KV₅Se₈ (space group Cm, no. 8), temp. 300 K
functional: r2SCAN
frequency below which heat is carried (50%): 40 cm-1
frequency below which heat is carried (90%): 101 cm-1

SnAs₂O₄ (space group P2₁/c, no. 14)
functional: r2SCAN
highest phonon frequency: 799 cm-1
mean phonon frequency: 319 cm-1
Debye temperature of the mean phonon frequency: 612 K
widest phonon gap: 46 cm-1
zero point energy: 59.4 meV/atom
isochoric specific heat at 298 K: 0.415 J/(g K)